- PbCdPt₂Ce₂ (Cm), +1.5% (001) biaxial strain: PBE (remark: doubtful: the average over energy may be far from the value at the Fermi level itself, and can even change the other way) density of states within about 0.2 eV of the Fermi energy 2.285 states/eV per atom, spin polarisation near the Fermi level 66.48 %
- ordered W₀.₂₅Mo₀.₇₅N (C2/m), +2.25% shear deformation between [100] and [010]: PBE density of states within about 0.2 eV of the Fermi energy 0.458 states/eV per atom, strain energy 4.127 meV atom⁻¹, shearing stress 5.779 GPa
- EuNaInHg (P4/nmm): PBE (remark: doubtful) density of states within about 0.2 eV of the Fermi energy 1.052 states/eV per atom, spin polarisation near the Fermi level 43.46 %
- TaNbMo2P4 (Amm2), +1.5% biaxial strain in the (001) plane: PBEsol density of states within about 0.2 eV of the Fermi energy 0.479 states/eV per atom
- MoN (P63/mmc), -1.5% biaxial strain in the (0001) plane: LDA density of states within about 0.2 eV of the Fermi energy 0.396 states/eV per atom
- Ti2CGa MAX phase (P63/mmc): LDA density of states within about 0.2 eV of the Fermi energy 0.350 states/eV per atom
- NiIrGeSi (Pmn2₁): PBE density of states within about 0.2 eV of the Fermi energy 0.190 states/eV per atom
- ZrSrTe₆, atomically thin sheet, in-plane strain: +3.6%, biaxial: PBE density of states within about 0.2 eV of the Fermi energy 0.485 states/eV per atom, strain energy 30.42 meV atom⁻¹, mean in-plane stress (σ_xx + σ_yy)/2 (negative in compression) 4.867 N/m
- WP (P-6m2): TPSS density of states within about 0.2 eV of the Fermi energy 0.385 states/eV per atom, mean magnitude of the group velocity on the Fermi surface 6.811 10⁵ m/s
- CsCl-type RuSi (Pm-3m), on the lattice of RuAl: PW91 (remark: doubtful) density of states within about 0.2 eV of the Fermi energy 0.147 states/eV per atom
- Sn₂Cu₃In₂Pd (Pm): PBE density of states within about 0.2 eV of the Fermi energy 0.329 states/eV per atom
- NbTaCN (P3m1), -2.4% (11-20) biaxial strain: PBEsol density of states within about 0.2 eV of the Fermi energy 0.564 states/eV per atom, strain energy 8.355 meV atom⁻¹, mean biaxial stress (tension positive) -3.822 GPa